Computed values

formula; system; theory; mean length of the In atom's bonds to the host (in the sixth atomic layer) [Å]; mean length of the In atom's bonds to the host (in the ninth atomic layer) [Å]; mean length of the In atom's bonds to the host (in the top atomic layer, without that site's H) [Å]
hydrogen-covered Si(001) (2×1 reconstruction, lateral strain −3.0%); neutral In atom on Si's site, 2.22 nm² supercell; r2SCAN+rVV10; 2.50; 2.50; 2.53